Simulation summary

We ran r2SCAN meta-GGA on Ga₅CuSe₈ (P-42m, No. 111) and found that its effective mass of electrons is 0.16 m_e.

When CoTl₂LiF₆ (P-3m1, No. 164) is calculated with r²SCAN+U, the calculated electronic band gap is 3.22 eV.

We ran r2SCAN meta-GGA on BeSrSi (P6₃/mmc, No. 194) and found that its density is 3.19 g/cm³, its decomposition energy ΔE_d (compound minus competing phases) is 43 meV atom⁻¹, its cohesive energy is 3.75 eV per atom and its density of states at the Fermi level is 0.22 per eV per atom.

We ran r2SCAN meta-GGA on MgLi₂Br₄ (Pc, No. 7) and found that its net magnetization is 0.00 μ_B/atom.

When Al₂Co₂MoGe₃ (P-1, No. 2) is calculated with r2SCAN meta-GGA, the enthalpy of formation is -0.17 eV per atom.

We ran r2SCAN meta-GGA on TcTiH (P4/mmm, No. 123) and found that its calculated electronic band gap is 0.00 eV.

We ran Boltzmann equation in r²SCAN on SrTaF7 (P21/m) and found that its direction-averaged lattice contribution to the thermal conductivity at 300 K from Boltzmann transport theory at the r2SCAN level is 1.13 W m-1 K-1.

When Ta₂CAs (P6₃/mmc, No. 194) is calculated with r2SCAN meta-GGA, the r2SCAN resistivity of a square wire of width 8 nm at 300 K is 26.2 micro-ohm cm.